DFT results

Compound	Space group	System	Theory	Distance from Fe to B (the 2 nearest B) [Å]	Distance from Fe to B (the 3rd nearest B) [Å]	Distance from Fe to B (the 4th nearest B) [Å]	Distance from Fe to N (the 2 nearest N) [Å]	Distance from Fe to N (the 3rd nearest N) [Å]	Distance from Fe to N (the 4th nearest N) [Å]
boron nitride	F-43m, cubic	interstitial Fe, net charge: +1, unpaired electrons: 1	r²SCAN	1.79	1.82	1.83	1.89	1.94	1.96